Q: What does rev-vdW-DF2 give for the band of the antisymmetric Mo-O stretch of O bonded to Mo (one mode per cell) at the reacting site after the step O-H* + MoO2Cl2 → O-MoO2Cl* + HCl on Si0.5Ge0.5(100) with each dimer bearing OH at its Si end and H at its Ge end, on alternating sides from dimer to dimer along the row (cell area 1.2 nm²) (remark: one random arrangement of the alloy; the product may have lower forms)?
A: The bond length averaged over the stretching bonds is 1.711 Å.

Task: estimate the hybrid DFT (HSE06) result for a fluorine dopant on a nitrogen site adjacent to an arsenic dopant on a nitrogen site (F_N–As_N) in GaN (total spin moment of 0 μB in the +2 charge state and 1 μB in the +1 charge state, with a metastable structure in the +2 charge state) (remark: one charge is never the lowest (negative U); from an extrapolated curve; such values missed their lab check).
Answer: structural relaxation energy of the q = +1 state from the atomic positions of the q = +2 state 1.28 eV and Huang–Rhys factor for lattice relaxation after the charge-state change +2 → +1, evaluated in charge state +1 45

Q: What does r²SCAN ΔSCF on r²SCAN+rVV10 geometries give for a Ga atom (bonded to 3 C, and to 3 W of the surface) of intact adsorbed GaEt3 on clean W(110) surface (adsorption density 0.88 nm⁻²) (remark: its lab check passed, but had no case like this; its calibration, in a metal, may not carry over; at best metastable, as a reacted form is lower)?
A: The binding energy of the Ga 2p3/2 photoemission line (zero at the Fermi level, calibrated using one measured line) is 1115.96 eV.

Q: What does HSE06 on r²SCAN geometries give for a Zn atom (neighbours O at 1.94, 1.94, 1.94 and 2.11 Å; nearest metal Zn at 2.86 Å; 7.27 Å from the defect) at an O vacancy holding one H (charge 0; as H on metal; the missing O was bonded to 1 Ga and 2 Zn; nearest metals Zn at 1.8 Å, Zn at 2.1 Å, Zn at 2.7 Å, Ga at 2.7 Å and Zn at 2.8 Å) in a-GaZnO (Ga:Zn = 1:5) (remark: a learned potential made the glass; this form is never the stable one in HSE06)?
A: The local s spin magnetization inside the PAW sphere is 0.002 electrons, the p component of the local spin magnetization in the PAW sphere is 0.003 electrons and the net spin of d character in the atom's projector augmented-wave sphere is 0.002 electrons.

Q: What does LAK on r²SCAN geometries give for an O atom (bonded to 1 In and 3 Zn; 3.46 Å from the defect) at interstitial H (charge -1; as a hydroxyl; nearest metals Zn at 2.4 Å, In at 2.5 Å, Zn at 2.6 Å, Zn at 3.0 Å and In at 3.0 Å) in amorphous InGaZnO_x (In/Ga/Zn molar ratio 2/1/2) (remark: such values missed their lab check; a learned potential made the glass; it may ionize in a larger cell; metals trap two of the electrons, and in HSE06 such forms are almost never as stable as charge +1; includes a lasting rearrangement of the glass)?
A: The C_Q(¹⁷O) is -1.66 MHz.

Task: estimate the HSE06 ΔSCF on r²SCAN geometries result for a germanium dopant on an yttrium site adjacent to a fluorine dopant on an oxygen site (Ge_Y–F_O) in C-type Y2O3 (charge 0, on the Y site with 6 O at 2.28 Å, atom: Y with 5 O at 2.23 to 2.32 Å and 1 F at 2.25 Å, 2.2 Å from the defect) (remark: such values missed their lab check, which had only other elements).
Answer: Y 3d binding energy shift with respect to the corresponding site in the pristine bulk 0.25 eV and Y 3d binding energy minus its site-averaged value in the defect-free lattice 0.22 eV

Task: estimate the r²SCAN+rVV10 with HSE06 band edges result for interstitial Fe in MgZnSe2 (P-4m2) (an ordered alloy) (remark: a lower state may be missing; less sure for a partly filled d or f shell; a charge may not be stable; an unsure finite-size correction; the host's gap may be too narrow).
Answer: (2+/3+) charge transition level above the VBM 0.10 eV and (2+/3+) charge transition level below the CBM 2.84 eV

Q: What does DFT-PBEsol give for a lone cobalt atom on rhodium (111) carrying 25% of a monolayer of chlorine (remark: the same calculation in r2SCAN+rVV10 missed its lab check on metal adatoms; the added element's arrangement is assumed)?
A: The adatom binding energy relative to the free atom (negative = bound) is -4.556 eV.

Q: What does LAK + Landauer transport give for Zn at the Σ11 (332)[1-10] STGB in fcc Cu (replacing Cu, 3.34 solute atoms per nm²) (remark: the same calculation in r2SCAN missed its lab check on pure metals' clean boundaries; may not be converged)?
A: The ΔγGB (specific resistance change from the clean GB) is 0.005 fΩ m², the ASR (area-specific resistance) is 0.191 fΩ m², the average electron reflection coefficient is 17.7 % and the specific Landauer conductance (per unit area) is 0.9227 ×10¹⁵ S/m².

Task: estimate the DFT (r2SCAN) result for a zirconium dopant on a lanthanum site adjacent to a nitrogen dopant on an oxygen site (Zr_La–N_O) in A-type La2O3 (charge -2, on the O site with 6 La at 2.73 Å, atom: O with 3 La at 2.40 to 2.56 Å and 1 Zr at 2.41 Å, 2.4 Å from the defect).
Answer: net Bader charge on O in the ground state -1.40 e and change in O Bader charge relative to the perfect crystal -0.04 e

Task: estimate the PBE0-D3(BJ)//ωB97X-D3(BJ) result for the homogeneous gas reaction in which InF3 and BCl3 swap ligands to yield InClF2 and BCl2F (remark: not checked against measurements).
Answer: ΔrH(298 K) -120.5 kJ/mol

Task: estimate the DFT (r2SCAN) result for the MnP-type NiSi (101) twin boundary with Al in place of Si (segregant areal density 0.99 nm^-2) (remark: not checked against measurements; a lower structure may exist).
Answer: segregation energy at the most favourable site relative to the corresponding bulk NiSi site, negative if bound -0.14 eV

Task: estimate the DFT (r2SCAN) result for a Zn atom (bonded to 4 O; 3.10 Å from the defect) at interstitial H (charge +1; as a hydroxyl; nearest metals Ga at 2.4 Å, Ga at 2.6 Å, Ga at 2.8 Å, In at 3.1 Å and Zn at 3.1 Å) in amorphous In-Ga-Zn oxide (In:Ga:Zn = 2:1:1) (remark: not checked against measurements; a learned potential made the glass; without the cell's charged background, about 0.2 eV higher per unit of positive charge; with the core hole its sign may differ).
Answer: initial-state Zn 1s core-level shift (CLS) from the mean Zn binding energy in the defect-free film 0.06 eV and change in the atom's initial-state Zn 1s binding energy on introducing the defect -0.02 eV

Task: estimate the r²SCAN ΔSCF on r²SCAN+rVV10 geometries result for a C atom (in a molecule with no bond to the surface; bonded to 3 H and C; one of 8 alike) of intact adsorbed Hf(NEt2)4 on NH2/NH-terminated β-Si3N4(0001) with 6.0 NH2 nm⁻² and 6.0 NH nm⁻² (adsorption density 0.67 nm⁻²) (remark: its lab check passed, but had no case like this).
Answer: C 1s binding energy (referenced to the vacuum level of the adsorbate-free surface, calibrated to one measured line) 289.17 eV

Q: What does r²SCAN+rVV10//rev-vdW-DF2 give for the reaction TiO(CH3CH(CH3)O)3* → Ti(CH3CH(CH3)O)3* + O* on N/Ti-terminated TiN(100) (remark: this method puts whole depositions too far uphill)?
A: The reaction energy for separately adsorbed reactants and products is 2.12 eV.

Task: estimate the DFT (r2SCAN) result for cadmium diffusion via vacancies in Mo (Im-3m, no. 229) (Mo-site substitutional–vacancy pair, vacancy also on the Mo site) (remark: not checked against measurements).
Answer: 3D migration barrier 1.47 eV, energy of the highest solute–vacancy exchange transition state above the lowest-energy solute–vacancy pair 0.54 eV and solute–vacancy binding enthalpy at 0 K (positive when the pair is bound) 0.54 eV